Computed values

1. SiO<sub>2</sub> on pseudomorphic Si<sub>0.75</sub>Ge<sub>0.25</sub>(110) with the in-plane lattice constant of Si, Si dangling bond (backed by three Si, a centre of the Pb family) with added H near the interface, Si<sub>0.75</sub>Ge<sub>0.25</sub> side of interface 1, d = 1.0 Å: r2SCAN meta-GGA (remark: one site in one model; shallow levels aren't counted; a lower structure may be missing) stable charge state q for E<sub>F</sub> anywhere in the Si<sub>0.75</sub>Ge<sub>0.25</sub> band gap 0.00 e
2. a Si dangling bond (backed by one Ge, one O and one Si) with B in place of the Si near the interface of HfO2/SiO2 on Si0.75Ge0.25(001) strained to Si, 0.6 Å into the Si0.75Ge0.25 from interface 1, the upper (001) face of Si0.75Ge0.25 against SiO2: r2SCAN meta-GGA (remark: one site in one model; shallow levels aren't counted) stable charge state q for E<sub>F</sub> anywhere in the Si<sub>0.75</sub>Ge<sub>0.25</sub> band gap 0.00 e